Formula & Space group & System & Theory & Remark & Result \\
\hline
Cs2CdNiF6 & Fm-3m & - & DFT-HSE06 & not the ground state & theoretical density 5.575 g/cm3; mean nearest-neighbour (NN) spacing 2.288 angstrom; lattice parameter along the a axis 8.691 angstrom; average distance between Cs and its 12 nearest neighbours 3.075 angstrom \\
ZrZn$_3$(0001) surface & P6$_3$/mmc, no. 194 & 8.6 Å thick & DFT-HSE06 & - & WF 3.8 eV \\
Sc$_4$Al$_3$N$_7$ & Cm, no. 8 & carbon substitutional on nitrogen (site 4 of 7), sublattice concentration 1/21 & r2SCAN+D3(BJ) & - & substitution energy E$_{sub}$ 4.4 eV \\
La$_2$Cu$_4$GeP$_3$ & P$\bar{4}$m2, no. 115 & - & DFT-HSE06 & - & computed bandgap energy 0.0 eV \\
CsCoF$_3$(11$\bar{2}$0) surface & P6$_3$/mmc, no. 194 & 12.5 Å thick & DFT-HSE06 & - & net magnetic moment μ 0.6 μB/atom \\
ordered GeS$_{1.5}$Se$_{0.5}$ & Cm, no. 8 & phosphorus substitutional on sulfur (site 2 of 3), dopant: P, 5.56% & DFT (LDA) & - & total spin moment per cell 1 μB; highest spin moment of any atom 0.749 μB \\
Zr$_4$AgZn & P4/mmm, no. 123 & - & MACE-MPA-0 (machine-learned potential) & - & incompressibility 101 GPa \\
Hf$_3$SnO$_8$ & P2, no. 3 & phosphorus substitutional on oxygen (site 1 of 4), sublattice concentration 1/16 & DFT-PBEsol & - & substitution energy E$_{sub}$ 8.2 eV \\
Ta$_3$TiC$_3$Si(010) surface & Cm, no. 8 & 7.6 Å thick & DFT-r2SCAN & - & WF 3.7 eV \\
Rb$_4$MoS$_4$ & P$\bar{4}$3m, no. 215 & neutral sulfur-site vacancy, supercell of 36 atoms & DFT-r2SCAN & - & total spin moment per cell 8.001 μB; highest spin moment of any atom 1.859 μB \\
In$_4$Ga$_3$As$_2$Sb$_5$ & P1, no. 1 & neutral antimony on the gallium site (next to 3 As and 3 Sb), vs. pure elements, 28 atoms/cell & DFT-r2SCAN & - & ΔE$_f$ 0.0 eV \\
ordered ScP$_{0.5}$As$_{0.5}$ & P4/mmm, no. 123 & antimony substitutional on arsenic, sublattice concentration 1/8 & DFT-HSE06 & - & density of states within about 0.4 eV of the Fermi energy 0.079 states/eV per atom \\
Ag5Cu & P-3m1 & (11-20) surface, 8.5 Å film & DFT-HSE06 & doubtful & density of states within about 0.2 eV of the Fermi energy 0.176 states/eV per atom \\
Mg$_2$ZnS$_2$Se(110) surface & Cmc2$_1$, no. 36 & 18.0 Å thick & HISS & doubtful: it includes the strain energy of another functional's geometry & γ$_{surf}$ 0.5 J m⁻² \\
FeCr$_2$Se$_4$(110) surface & C2/m, no. 12 & 13.6 Å thick & DFT-r2SCAN & - & density of states within about 0.2 eV of the Fermi energy 0.460 states/eV per atom; degree of spin polarisation around E$_F$ 12.74 %; highest spin moment of any atom 3.271 μB \\
Na2SrO2 & P-3m1 & (11-20) surface, 7.5 Å film & DFT-HSE06 & - & VBM depth below vacuum 4.3 eV \\
In$_2$Au$_2$Sn & P$\bar{3}$m1, no. 164 & - & DFT-PBEsol & without LO-TO splitting & highest optical phonon frequency at Γ 134 cm^-1 \\
TiMo & Pmmn, no. 59 & - & DFT-r2SCAN & - & lattice parameter along the a axis 4.481 angstrom; lattice parameter b 6.335 angstrom; c lattice constant 9.019 angstrom; theoretical density 7.463 g/cm3; mean nearest-neighbour (NN) spacing 2.666 angstrom; closest atom–atom distance 2.591 angstrom \\
Sn$_2$TiSe$_6$ & P$\bar{3}$1m, no. 162 & - & rev-vdW-DF2 & - & computed bandgap energy 0.0 eV \\
ScRu$_2$Ga$_2$ & P4/mbm, no. 127 & neutral scandium-site vacancy, vs. pure elements, 30 atoms/cell & DFT-r2SCAN & doubtful: the cell's symmetry or starting geometry may have kept it from a lower structure & ΔE$_f$ 0.5 eV \\
La$_4$PdPt$_7$Ag$_2$Ga$_6$ & I$\bar{4}$2m, no. 121 & - & DFT-PBEsol & - & volume per atom 19 Å³/atom \\
CuBiSeTe & R$\bar{3}$m, no. 166 & 2D sheet, 2 monolayers & r2SCAN+D3(BJ) & - & cleavage energy E$_{cl}$ 0.3 J m⁻² \\
KRhTe$_2$(10$\bar{1}$0) surface & P$\bar{3}$m1, no. 164 & 14.1 Å thick & DFT-r2SCAN & - & mean nearest-neighbour (NN) spacing 2.827 angstrom; geometric slab thickness excluding atomic radii 12.49 angstrom; closest atom–atom distance 2.544 angstrom \\
Sc$_2$HfRu$_3$(101) surface & P4/mmm, no. 123 & 12.1 Å thick & WC & - & density of states within about 0.2 eV of the Fermi energy 0.722 states/eV per atom \\
CsAu2P & Cmcm & - & DFT-HSE06 & - & computed bandgap energy 1.7 eV \\
ordered Cd$_{0.5}$Hg$_{0.5}$Te & Pmn2$_1$, no. 31 & - & DFT-PBEsol & - & theoretical density 6.481 g/cm3; mean nearest-neighbour (NN) spacing 2.792 angstrom; lattice parameter along the a axis 4.619 angstrom; lattice parameter b 7.912 angstrom; c lattice constant 7.969 angstrom; average distance between Cd and its 4 nearest neighbours 2.822 angstrom \\
Ga2Al3PAs4 & Imm2 & (100) surface, 8.0 Å film & DFT (LDA) & doubtful: it includes the strain energy of another functional's geometry & γ$_{surf}$ 0.9 J m⁻² \\
Ba$_2$IrAgN & P4/mmm, no. 123 & carbon substitutional on nitrogen, sublattice concentration 1/6 & DFT (LDA) & - & density of states within about 0.4 eV of the Fermi energy 0.406 states/eV per atom \\
Cu2CdGeTe4 & I-42m & - & DFT-HSE06 & - & computed energy separation between the highest filled and lowest empty states 0.686 eV \\
Ba$_2$SrSb$_2$ & P$\bar{3}$m1, no. 164 & tin substitutional on antimony, sublattice concentration 1/12 & DFT (LDA) & doubtful: it includes the strain energy of another functional's geometry & substitution energy E$_{sub}$ 1.6 eV \\
HfMoAs & P31m, no. 157 & tin substitutional on arsenic (9-fold site), sublattice concentration 1/9 & BEEF-vdW & - & density of states within about 0.4 eV of the Fermi energy 0.550 states/eV per atom \\
strontium selenite(100) surface & P2$_1$/m, no. 11 & 12.6 Å thick & DFT-PBEsol & - & γ$_{surf}$ 0.6 J m⁻² \\